Simulation summary

[LDA on r2SCAN+rVV10 geometries] a shorted capacitor of wurtzite Ga0.67Sc0.33N (0001) between Zr-ended ZrB2(0001) electrodes, 8 cation planes thick, ordered alloy with zigzag chains of the rarer cation, AlB2-type ZrB2 strained to fit the film, single domain (remark: the same calculation in HSE06 missed its lab check; an interface reacted; carriers spilled into the film in r2SCAN+rVV10, so barriers and fields reflect a pinned band edge, not the interface): electron barrier (interface that the polarization points away from) = -0.27 eV, electron barrier (interface that the polarization points toward) = 1.44 eV, hole barrier (interface that the polarization points away from) = 3.36 eV, hole barrier (interface that the polarization points toward) = 1.66 eV
[rev-vdW-DF2] N(CH3)2 adsorbed on a silicon-terminated Mo3Si(110) slab precovered with 8.9 carbon atoms per nm², 1.35 nm² surface supercell (remark: the surface itself rearranges; may include a further rebuilding of the surface): shortest bond from adsorbate N to surface Si = 1.72 Å, longest C-H bond length within the adsorbate = 1.11 Å, longest C-N bond length within the adsorbate = 1.46 Å
[GGA-PBEsol] AlZr3 [Pm-3m, #221], antisite mixing between the sublattices, degree of long-range order η = 0.00, 1 for perfect order, 0 for a random alloy (remark: a cell changed shape, which a film might not allow): root-mean-square displacement of the atoms from their lattice sites = 0.21 Å, largest principal strain against the perfect crystal at equal volume (in any cell, uncertain by up to 2 points) = 5.5 %
[GGA-PBEsol] otherwise H-passivated (110) surface of Si, band of the rock of SiH2 bonded to Cl and Ge (one mode per cell) at the reacting site after the step SiH2Cl2(g) → SiH2Cl* + Cl* (at two bonded surface atoms (bare Si and bare Ge)), 1.3 nm² supercell (remark: not checked against measurements; the product may have lower forms; rough, from few k-points): infrared intensity (per cell, summed over both in-plane directions) = 0.4 km/mol
[r2SCAN ΔSCF on r2SCAN+rVV10 geometries] bare Cu2O (111) substrate, O atom (bonded to C; one of 5 alike) of intact adsorbed Mo(CO)6, adsorbed at an areal density of 0.81/nm² (remark: its lab check passed, but had no case like this; another termination may be more stable; the surface is metastable, as it has a lower form; partly dissociated, with a bond stretched by over 18%; includes a rearrangement of the slab; a bond of the surface opens): initial-state part of the O 1s shift (relative to the substrate's own line) = 1.58 eV
[r2SCAN+rVV10] W(110)/wz-Al0.67Sc0.33N(0001)/W(110) heterostructure under short-circuit conditions, 8 cation planes thick, ordered alloy with zigzag chains of the rarer cation, bcc W strained to fit the film, abrupt single-domain model, polarized from bottom to top, with one N moved from the film's outermost layer into the electrode at the bottom interface, one per 83 Å², neutral cell, planes counted from the interface that the polarization points away from (remark: not checked against measurements): defect-induced band shift relative to the Fermi level in cation plane 1 = -0.12 eV, defect-induced band shift relative to the Fermi level in cation plane 2 = 0.00 eV, defect-induced band shift relative to the Fermi level in cation plane 3 = 0.09 eV, defect-induced band shift relative to the Fermi level in cation plane 4 = 0.07 eV, defect-induced band shift relative to the Fermi level in cation plane 5 = 0.04 eV, defect-induced band shift relative to the Fermi level in cation plane 6 = 0.03 eV
[r2SCAN ΔSCF] amorphous-phase In2O3, O atom (of those within 4 Å) whose 1s level changes most at an O vacancy (charge +2) (remark: not checked against measurements; a learned potential made the glass; without the cell's charged background, about 0.2 eV higher per unit of positive charge; some sites aren't minima in HSE06; some sites include a lasting rearrangement of the glass): core-level O 1s binding-energy shift (relative to its element's mean in the defect-free film, mean over 29 sites) = 0.33 eV, core-level O 1s binding-energy shift (relative to its element's mean in the defect-free film, lowest of 29 sites) = -0.54 eV, core-level O 1s binding-energy shift (relative to its element's mean in the defect-free film, highest of 29 sites) = 1.20 eV, core-level O 1s binding-energy shift (relative to its element's mean in the defect-free film, mean over the 17 sites where it's bonded to 3 In) = 0.17 eV, core-level O 1s binding-energy shift (relative to its element's mean in the defect-free film, mean over the 11 sites where it's bonded to 4 In) = 0.56 eV
[r²SCAN] a-InZnO (In:Zn = 1:1), O atom (bonded to 2 In and 1 Zn; 3.17 Å from the defect) at interstitial H (charge +1; as a hydroxyl; nearest metals In at 2.6 Å, In at 2.7 Å, In at 2.8 Å, Zn at 3.0 Å and In at 3.1 Å) (remark: such values missed their lab check; a learned potential made the glass): quadrupole coupling C_Q of ¹⁷O = 2.47 MHz, field-gradient asymmetry η = 0.52
[HSE06 on r2SCAN geometries] AlAs (F-43m) with a substitutional silicon concentration of 1.4×10²¹ cm⁻³ (6.25% of the aluminum sublattice), periodically repeated neutral dopants, lattice constants fixed at the undoped r2SCAN values, no SOC (remark: not checked against measurements): band velocity relative to the undoped band's (corrected for the array's band folding, at the Fermi surface) = 0.92, spectral weight kept by the unfolded band (at the Fermi surface) = 82 %, share of the band on Si (at the Fermi surface) = 14 %, share of the band on the replaced atom before doping (at the Fermi surface) = 4.0 %
[ωB97M-V//ωB97X-D3(BJ)] the gas-phase protolysis Ru(EtCp)(dmpd) + HCOOH → Ru(HCOO)(dmpd) + EtCpH, EtCpH: 1-ethylcyclopentadiene, dmpd: 2,4-dimethylpentadienyl (remark: this method missed its lab check on activation energies): activation enthalpy at 298 K (from separated reactants, singlet path) = 159.1 kJ/mol
[r2SCAN+rVV10 on rev-vdW-DF2 geometries] pristine (110) facet of Ta, ordered monolayer of the phosphonic acid C7H9O3P (R-PO(OH)2 → RPO3H* + ½ H2, R = benzyl), 3.72 × 10¹⁴ molecules/cm², 2 per cell (remark: this kind of calculation missed its lab check; such changes were mostly too negative): change in work function on coating = -2.39 eV
[r²SCAN] SiGe (F-43m) with a substitutional zinc concentration of 1.5×10²¹ cm⁻³ (6.25% of the silicon sublattice), neutral dopants arranged periodically in an ordered alloy, fixed undoped r2SCAN cell, without spin-orbit interaction (remark: not checked against measurements): number of free holes per dopant = 2
[LAK on r2SCAN geometries] amorphous Ga-Zn oxide (Ga:Zn = 1:1), Ga atom (bonded to 4 O; 3.06 Å from the defect) at an O vacancy (charge +2; the missing O was bonded to 1 Ga and 2 Zn; nearest metals Zn at 2.5 Å, Zn at 2.5 Å, Ga at 2.8 Å, Ga at 3.1 Å and Ga at 3.4 Å) (remark: such values missed their lab check; a learned potential made the glass; includes a lasting rearrangement of the glass): quadrupole coupling C_Q of ⁷¹Ga = -18.4 MHz
[DD-PBE0 on r2SCAN geometries] interstitially incorporated Ni in H-containing amorphous SiBCN (8% H), averaged over the lowest-energy site in each cell (remark: not checked against measurements; the glass is a bond-switching model; the guest binds to a flaw of the glass in some cells; charge or spin leaves the guest in some cells; an electronic state is unsure; this method may prefer other sites): transition level above valence band (+2/+1) = 1.85 eV
[r²SCAN] monoclinic ZrO2 [P21/c], Ta on Zr's site next to a vacancy of O, charge -1, on the O site with 4 Zr at 2.15 to 2.27 Å (remark: such values missed their lab check): initial-state O 1s binding-energy shift from the perfect crystal (one atom 3.2 Å from the defect's centre, the lower in value of 2 sorts there) = -0.17 eV, initial-state O 1s binding-energy shift from the perfect crystal (mean over 2 atoms 3.2 Å from the defect's centre, the higher in value of 2 sorts there) = -0.08 eV, initial-state O 1s binding-energy shift from the perfect crystal (one atom 3.4 Å from the defect's centre) = -0.24 eV, initial-state O 1s binding-energy shift from the perfect crystal (one atom 3.8 Å from the defect's centre) = -0.13 eV, initial-state O 1s binding-energy shift from the perfect crystal (one atom 4.3 Å from the defect's centre) = -0.34 eV
[CCSD(T)//ωB97X-D3(BJ)] gas-phase reaction Ti(CH3)Cl3 + N2H4 → Ti(NH2NH)(CH3)Cl2 + HCl (remark: the same calculation in ωB97M-V missed its lab check on activation energies; the saddle lies below the separated products; its basis overbinds saddles with such heavy atoms, so the barrier is probably too low): activation enthalpy at 298 K (from separated reactants, singlet path) = 5.7 kJ/mol
[r2SCAN on PBEsol geometries] molybdenum (Mo) [Im-3m, #229], Mo-site Fe impurity at the mixed dislocation (b = 1/2⟨111⟩, character angle 71°), slip vector 1/2⟨111⟩ on (110), line sense along ⟨111⟩, one defect per 8.1 Å of dislocation length (remark: this method missed its lab check in other metals): binding energy to the dislocation (positive if they attract) = 0.73 eV
[r2SCAN ΔSCF on r2SCAN+rVV10 geometries] (OH + H)/Ge(100)-(2×1) (one pair per dimer, all OH on one side of the row), N atom (in C4H13N2Si; bonded to 2 C and Si) of the adsorbed product of the step O-H* + SiH(NMe2)3 → O-SiH(NMe2)2* + HNMe2, adsorbed at an areal density of 0.78/nm² (remark: not checked against measurements; the product may have lower forms): core-level N 1s binding-energy shift (relative to N bonded to 2 C and Si in gaseous SiH(NMe2)3) = -0.75 eV, initial-state part of the N 1s shift (relative to N bonded to 2 C and Si in gaseous SiH(NMe2)3) = 0.54 eV, final-state (screening) part of the N 1s shift (relative to N bonded to 2 C and Si in gaseous SiH(NMe2)3) = -1.29 eV
[HSE06 on r2SCAN geometries] a-InGaO (In:Ga = 3:1), O atom (bonded to 4 In; to 3 In and 1 Ga without the defect; 3.02 Å from the defect) at an O vacancy (charge 0; the missing O was bonded to 3 In and 1 Ga; nearest metals In at 1.5 Å, In at 2.4 Å, Ga at 2.5 Å, In at 2.6 Å and In at 2.8 Å) (remark: such values missed their lab check; a learned potential made the glass; it may ionize in a larger cell; includes a lasting rearrangement of the glass; the sign means little, as η is near 1): quadrupole coupling C_Q of ¹⁷O = 2.32 MHz
[DD-PBE0 on HSE06 geometries] 4H-silicon carbide [P63mc, #186], P-P pair (PC–PSi), 4H polytype, C(h) and Si(k) sites, q = +1, S = 1/2, symmetry ~Cs (remark: this charge is never the stable one): net spin on all the C atoms = 0.27 electrons, net spin on all the P atoms = 0.34 electrons, net spin on all the Si atoms = 0.40 electrons
[harmonic transition-state theory on optB88-vdW//rev-vdW-DF2] reaction Ir(C2H4)2(acac)* → Ir(CH3C(O)CC(CH3)O)(C2H4)2* + H* on Ir(211) precovered with 2.2 B per nm², 1.82 nm² cell, acac: acetylacetonate (remark: the same calculation in rev-vdW-DF2 missed its lab check on clean surfaces' barriers; may be too fast, as any rise to the separated fragments isn't counted): log10 of the reaction probability per collision from the gas (300 °C) = 0.0
[RPBE on r2SCAN geometries] tantalum carbide (TaC) [Fm-3m, #225], La diffusion by exchange with a vacancy, substituting for Ta, as a complex with a vacant Ta site (remark: not checked against measurements; activation energies built on it missed their lab check): migration barrier (in all three dimensions) = 4.72 eV, top of the highest hop in which the guest moves (above the lowest guest-vacancy pair) = 2.94 eV
[r2SCAN on HSE06 geometries] corundum (aluminum oxide), Mg-Mg pair (MgAl–MgAl), charge 0, spin 1, about Ci symmetry, nucleus: Mg with 6 O at 1.90 to 2.25 Å, part of the defect, 2.01 Å from the atom with the most spin, mean of 2 alike (remark: the isotropic part lacks core polarization): isotropic ²⁵Mg hyperfine coupling a = 2.16 MHz, axial ²⁵Mg hyperfine coupling b (A∥ = a + 2b) = 0.17 MHz
[HSE06-D3(BJ)//r2SCAN+rVV10 with a ωB97M-V cluster correction] α-cristobalite SiO2(101) at a hydroxyl coverage of 4.9 nm⁻² (one OH per silanol Si), reaction O-H* + SiMe3(NHSiMe3) + H2O → O-SiMe3* + SiMe3(NH2) + H2O (first ligand exchange), 1.63 nm² surface cell (remark: not checked against measurements): co-adsorption energy of both molecules before reaction (negative if bound) = -1.60 eV, reaction energy (from the separated reactants to the separated products) = -0.83 eV, reaction energy (from the separated reactants to the adsorbed products, before desorption) = -2.40 eV, desorption energy of both gaseous products = 1.58 eV